Calculated properties

## Zn6AuPd (#123)
DFT (r2SCAN) results
4d orbital population per Pd atom (occupied states): 9.6
palladium 4d band centre (filled states only, Fermi level at zero): -3.62 eV
5d orbital population per Au atom (occupied states): 9.8
gold 5d band centre (filled states only, Fermi level at zero): -5.52 eV
3d orbital population per Zn atom (occupied states): 10
zinc 3d band centre (filled states only, Fermi level at zero): -7.91 eV

## Ca2Ag3InGa4 (P-4m2)
DFT (r2SCAN) results
4d orbital population per Ag atom (occupied states): 9.7
silver 4d band centre (filled states only, Fermi level at zero): -5.35 eV
5s orbital population per In atom (occupied states): 1.0
indium 5s band centre (filled states only, Fermi level at zero): -6.15 eV
5p orbital population per In atom (occupied states): 2.3
indium 5p band centre (filled states only, Fermi level at zero): -3.52 eV

## Ca2IrC (P4/mmm)
DFT (r2SCAN) results
5d orbital population per Ir atom (occupied states): 7.9
iridium 5d band centre (filled states only, Fermi level at zero): -2.72 eV
2p orbital population per C atom (occupied states): 3.7
carbon 2p band centre (filled states only, Fermi level at zero): -3.64 eV

## ZrTiCuAu (P4mm)
DFT (r2SCAN) results
5d orbital population per Au atom (occupied states): 9.6
gold 5d band centre (filled states only, Fermi level at zero): -5.35 eV

## Na2Mn2(C2O4)(SO3)2·2H2O (C2/c)
r2SCAN+U+rVV10 results
3p orbital population per S atom (occupied states): 2.1
occupied S 3p band centre relative to the VBM: -5.76 eV
2p orbital population per O atom (occupied states): 4.9
occupied O 2p band centre relative to the VBM: -4.46 eV

## LaCa2Si4 (#71)
DFT (r2SCAN) results
5d orbital population per La atom (occupied states): 2.4
lanthanum 5d band centre (filled states only, Fermi level at zero): -2.44 eV
4f orbital population per La atom (occupied states): 0.2
lanthanum 4f band centre (filled states only, Fermi level at zero): -1.46 eV
3p orbital population per Si atom (occupied states): 3.2
silicon 3p band centre (filled states only, Fermi level at zero): -3.34 eV

## FeRbFr2F6 (#225)
r2SCAN+U results
4p orbital population per Rb atom (occupied states): 6.0
occupied Rb 4p band centre relative to the VBM: -7.89 eV
3d orbital population per Fe atom (occupied states): 5.5
occupied Fe 3d band centre relative to the VBM: -4.95 eV
2p orbital population per F atom (occupied states): 5.8
occupied F 2p band centre relative to the VBM: -1.84 eV

## Pt4Y3Ca (#139)
DFT (r2SCAN) results
4d orbital population per Y atom (occupied states): 2.1
yttrium 4d band centre (filled states only, Fermi level at zero): -3.08 eV
5d orbital population per Pt atom (occupied states): 9.1
platinum 5d band centre (filled states only, Fermi level at zero): -3.36 eV